Calculated properties

the study of doping limits (r2SCAN, against HSE06's band edges) predicts that In3PtIr5GeS4 (space group P2) has a p-type doping limit above the valence-band top of -0.54 eV and a n-type doping limit below the conduction-band bottom of 0.74 eV. the study of doping limits (r2SCAN+rVV10, against HSE06's band edges) predicts that the lithium thallium zinc sulfide LiTlZn2S4 (space group I-42m) has a p-type doping limit above the valence-band top of 0.93 eV, a n-type doping limit below the conduction-band bottom of 0.77 eV and a lower doping limit of 0.77 eV. the study of doping limits (r2SCAN, against HSE06's band edges) gives geikielite (TiMgO3) a p-type doping limit above the valence-band top of 2.07 eV and a n-type doping limit below the conduction-band bottom of 0.32 eV. the study of doping limits (r2SCAN, against HSE06's band edges) predicts that Au2SiO3 (space group P41) has a p-type doping limit above the valence-band top of -0.21 eV and a n-type doping limit below the conduction-band bottom of 1.83 eV. the study of doping limits (r2SCAN+rVV10, against HSE06's band edges) predicts that the dysprosium yttrium sulfide DyY3S6 (space group P21/m) has a p-type doping limit above the valence-band top of 0.04 eV and a n-type doping limit below the conduction-band bottom of -1.29 eV. the study of doping limits (r2SCAN, against HSE06's band edges) gives CoAsP (space group Pbca) a p-type doping limit above the valence-band top of -0.17 eV and a n-type doping limit below the conduction-band bottom of -0.67 eV. the study of doping limits (r2SCAN, against HSE06's band edges) predicts that In2SiO5 (space group P-1) has a p-type doping limit above the valence-band top of 1.26 eV and a n-type doping limit below the conduction-band bottom of -0.85 eV. the study of doping limits (r2SCAN, against HSE06's band edges) gives Sn2La2O7 pyrochlore a p-type doping limit above the valence-band top of 0.99 eV. the study of doping limits (r2SCAN, against HSE06's band edges) predicts that titanite (TiCaSiO5) (space group C2/c) has a p-type doping limit above the valence-band top of 1.77 eV and a n-type doping limit below the conduction-band bottom of -0.28 eV. the study of doping limits (r2SCAN, against HSE06's band edges) predicts that the silver gold aluminum oxide AgAuAl2O4 (space group R-3m) has a p-type doping limit above the valence-band top of -1.96 eV and a n-type doping limit below the conduction-band bottom of 1.05 eV. the study of doping limits (r2SCAN+rVV10, against HSE06's band edges) predicts that WB2S4 (space group P3m1) has a p-type doping limit above the valence-band top of -1.41 eV, a n-type doping limit below the conduction-band bottom of -0.21 eV and a higher doping limit of -0.21 eV. the study of doping limits (r2SCAN, against HSE06's band edges) gives the calcium nickel oxide Ca4NiO6 (space group R-3c) a p-type doping limit above the valence-band top of 1.26 eV and a n-type doping limit below the conduction-band bottom of 0.45 eV. the study of doping limits (r2SCAN+rVV10, against HSE06's band edges) predicts that the barium scandium indium telluride Ba2ScInTe5 (space group Cmc21) has a p-type doping limit above the valence-band top of -0.30 eV and a n-type doping limit below the conduction-band bottom of 0.07 eV. the study of doping limits (r2SCAN, against HSE06's band edges) predicts that the silver magnesium gallium sulfide AgMg6GaS8 (space group Cm) has a p-type doping limit above the valence-band top of 0.77 eV, a n-type doping limit below the conduction-band bottom of 0.89 eV and a lower doping limit of 0.77 eV. the study of doping limits (r2SCAN+rVV10, against HSE06's band edges) predicts that Cd4SeS3 (space group Pm-3m) has a p-type doping limit above the valence-band top of 0.03 eV and a n-type doping limit below the conduction-band bottom of -0.99 eV. the study of doping limits (r2SCAN+rVV10, against HSE06's band edges) predicts that Rb2PtSnSe4 (space group I4/mcm) has a p-type doping limit above the valence-band top of -0.73 eV, a n-type doping limit below the conduction-band bottom of 0.90 eV and a higher doping limit of 0.90 eV. the study of doping limits (r2SCAN+rVV10, against HSE06's band edges) gives GaZn4TlLi2S8 (space group P-42m) a p-type doping limit above the valence-band top of 0.95 eV, a n-type doping limit below the conduction-band bottom of 1.05 eV and a lower doping limit of 0.95 eV. the study of doping limits (r2SCAN+rVV10, against HSE06's band edges) gives Ga2SeS (space group P63mc) a p-type doping limit above the valence-band top of -0.56 eV. the study of doping limits (r2SCAN+rVV10, against HSE06's band edges) gives Al2Cu2Si5Se6S4 (space group C2) a p-type doping limit above the valence-band top of 0.82 eV, a n-type doping limit below the conduction-band bottom of 0.67 eV and a lower doping limit of 0.67 eV. the study of doping limits (r2SCAN, against HSE06's band edges) gives the cadmium tin oxide CdSn2O5 (space group Cmcm) a p-type doping limit above the valence-band top of 1.26 eV and a n-type doping limit below the conduction-band bottom of -1.41 eV. the study of doping limits (r2SCAN+rVV10, against HSE06's band edges) predicts that BaZrSe3 (space group Pnma) has a p-type doping limit above the valence-band top of -0.57 eV and a n-type doping limit below the conduction-band bottom of -0.87 eV. the study of doping limits (r2SCAN, against HSE06's band edges) predicts that the sodium thallium oxide NaTlO2 (space group R-3m) has a p-type doping limit above the valence-band top of 0.98 eV and a n-type doping limit below the conduction-band bottom of -0.85 eV. the study of doping limits (r2SCAN, against HSE06's band edges) predicts that the calcium tin oxide CaSn3O7 (space group P-1) has a p-type doping limit above the valence-band top of 2.09 eV and a n-type doping limit below the conduction-band bottom of -0.98 eV. the study of doping limits (r2SCAN, against HSE06's band edges) gives Be2Sr2O3Te (space group P-6) a p-type doping limit above the valence-band top of -0.10 eV.